We ran SevenNet-0 (machine-learned potential) on Nb₂Fe₃Mo (space group R3̄m, rhombohedral) (remark: without LO-TO splitting) and found that its maximum zone-center phonon frequency (no LO-TO splitting) is 298 cm⁻¹.
When Ru₆Zn₅P (space group Immm, orthorhombic) is calculated with PET-OMat-S (machine-learned potential) (remark: without LO-TO splitting), the maximum zone-center phonon frequency (no LO-TO splitting) is 333 cm⁻¹.
When Mn₅Pb₂Al (space group I4/mmm, tetragonal) is calculated with DFT-PBEsol (remark: without LO-TO splitting), the maximum zone-center phonon frequency (no LO-TO splitting) is 306 cm⁻¹.
We ran PET-OMat-S (machine-learned potential) on SnSi₅Ge₆ (space group C222, orthorhombic) (remark: without LO-TO splitting) and found that its maximum zone-center phonon frequency (no LO-TO splitting) is 387 cm⁻¹.
When Pb₃SnMgTe₅ (space group R3m, rhombohedral) is calculated with MACE-MPA-0 (machine-learned potential) (remark: without LO-TO splitting), the maximum zone-center phonon frequency (no LO-TO splitting) is 190 cm⁻¹.
We ran SevenNet-0 (machine-learned potential) on Ca3In2O6 (space group I4/mmm) (remark: without LO-TO splitting) and found that its maximum zone-center phonon frequency (no LO-TO splitting) is 646 cm⁻¹.
We ran PET-OMat-S (machine-learned potential) on LaInSeTe (space group R3m, rhombohedral) (remark: without LO-TO splitting) and found that its maximum zone-center phonon frequency (no LO-TO splitting) is 138 cm⁻¹.
We ran SevenNet-l3i5 (machine-learned potential) on Cu₂GaAlO₄ (space group P3̄m1, trigonal) (remark: without LO-TO splitting) and found that its maximum zone-center phonon frequency (no LO-TO splitting) is 760 cm⁻¹.
When PtCu₅Co₄ (space group P3m1, trigonal) is calculated with EAM (force field) (remark: without LO-TO splitting), the maximum zone-center phonon frequency (no LO-TO splitting) is 302 cm⁻¹.
When Cd₃Be₂Se₄Te (space group R3m, rhombohedral) is calculated with PET-OMAD-S+D3(BJ) (machine-learned potential) (remark: without LO-TO splitting), the maximum zone-center phonon frequency (no LO-TO splitting) is 532 cm⁻¹.
We ran PET-OMAD-S (machine-learned potential) on Nb₅Cu₃ (space group P4/mmm, tetragonal) (remark: without LO-TO splitting) and found that its maximum zone-center phonon frequency (no LO-TO splitting) is 244 cm⁻¹.
When Hf2RuGe (space group P21/m) is calculated with DFT-PBEsol (remark: without LO-TO splitting), the maximum zone-center phonon frequency (no LO-TO splitting) is 220 cm⁻¹.
When RbLaO2 (space group R-3m) is calculated with DFT-PBEsol (remark: without LO-TO splitting), the maximum zone-center phonon frequency (no LO-TO splitting) is 412 cm⁻¹.
We ran DFT-PBEsol on Mn₂AlIn (space group P4/mmm, tetragonal) (remark: without LO-TO splitting) and found that its maximum zone-center phonon frequency (no LO-TO splitting) is 303 cm⁻¹.
We ran rVV10 on ZrVS4 (space group P-3m1) (remark: without LO-TO splitting) and found that its maximum zone-center phonon frequency (no LO-TO splitting) is 356 cm⁻¹.
When hcp Ru (space group P63/mmc) (+0.8% biaxial strain in the (0001) plane) is calculated with DFT-r2SCAN (remark: without LO-TO splitting), the maximum zone-center phonon frequency (no LO-TO splitting) is 262 cm⁻¹.